Computed values

Q: What does r2SCAN+rVV10//rev-vdW-DF2 give for the reaction Ru(CH2CHCHCH2)(PhEt)* + O* → Ru(CH2CHCHCH)(PhEt)* + OH* on Ru(10-11) (PhEt: ethylbenzene) (remark: this method puts whole depositions too far uphill)?
A: The reaction energy with each species adsorbed separately is 0.50 eV.

Task: estimate the optB88-vdW//r2SCAN+rVV10 result for the reaction SiH3(NSi2H6) → SiH3* + NSi2H6* (opening one of the surface's Si-Si bonds) on H-terminated Si(100)-(2×1), one H per surface dimer atom (1.18 nm² cell) (remark: not checked against measurements).
Answer: reaction energy from the separated reactants to the adsorbed products -0.25 eV

Task: estimate the rev-vdW-DF2 result for Al(CH3)Br(ads) → AlBr(ads) + CH3(ads) on Mo(111) (remark: this method puts whole depositions too far uphill).
Answer: reaction energy with each species adsorbed separately -0.06 eV

Q: What does r2SCAN+rVV10//rev-vdW-DF2 give for CCH2CH2CH(O)CHC* + O* → CCHCH2CH(O)CHC* + OH* on W(110) (remark: not checked against measurements)?
A: The reaction energy with each species adsorbed separately is 1.11 eV.

Q: What does r2SCAN+rVV10//rev-vdW-DF2 give for the reaction TiBr4* + H* → TiBr3* + HBr* on Si/Ti-terminated C54-TiSi2(131) (axes a < b < c) (remark: this method puts whole depositions too far uphill)?
A: The reaction energy with each species adsorbed separately is 1.31 eV.

Task: estimate the optB88-vdW//rev-vdW-DF2 result for CH3NH* → CH2NH* + H* on the Ni/Si-terminated NiSi(010) surface (lattice parameters b < a < c) (remark: not checked against measurements).
Answer: reaction energy with each species adsorbed separately -0.29 eV

Task: estimate the rev-vdW-DF2//r2SCAN+rVV10 result for the reaction Ru(tmm)(CO)3 → Ru(tmm)(CO)2* + CO (Ru(tmm)(CO)3 = tricarbonyl(trimethylenemethane)ruthenium) at a full inhibitor layer of (dimethylamino)trimethylsilane (bound by SiMe3(NMe2) + H* → SiC3H9* + C2H7N; 2.5 per nm²) on amorphous HfO2 with 6.7 OH per nm² (1.19 nm² cell) (remark: not checked against measurements; one patch of a glass that a learned potential made).
Answer: reaction energy from the separated reactants to the adsorbed products 2.03 eV

Task: estimate the r2SCAN+rVV10//rev-vdW-DF2 result for the surface reaction cyclo[CCCHCHCHCH](a) → CCHCHCHCHC(a) on the Rh(111) facet (remark: not checked against measurements; the slab's lower magnetic state isn't used).
Answer: reaction energy with each species adsorbed separately -0.77 eV

Q: What does HSE06-D3(BJ)//r2SCAN+rVV10 give for the reaction Si-H* + MoO2Cl2 → Si-(MoO2Cl2·H)* on H-terminated 4H-SiC(0001) (one H per surface Si atom) (0.98 nm² cell) (remark: not checked against measurements; on the hexagonally stacked one of this polytype's two terraces)?
A: The reaction energy from the separated reactants to the adsorbed products is -1.04 eV.

Q: What does RPBE//r2SCAN+rVV10 give for the reaction Hf(OiPr)4 → C12H27HfO4* + H* (by C-H scission, with the H going to the surface's N; Hf(OiPr)4 = tetraisopropoxohafnium) on TiN(100) (clean surface) (1.78 nm² cell) (remark: not checked against measurements)?
A: The reaction energy from the separated reactants to the adsorbed products is 1.69 eV.

Task: estimate the optB88-vdW//rev-vdW-DF2 result for the reaction Zr(N(CH3)2)3* → Zr(N(CH3)2)2* + N(CH3)2* on Si-terminated ZrSi2(021) (axes c < a < b) (remark: this method puts whole depositions too far uphill).
Answer: reaction energy with each species adsorbed separately -0.67 eV

Task: estimate the r2SCAN+rVV10//rev-vdW-DF2 result for CH3NCCH2* + O* → CH2CNCH2* + OH* on Cu(111) (remark: not checked against measurements).
Answer: reaction energy with each species adsorbed separately -0.21 eV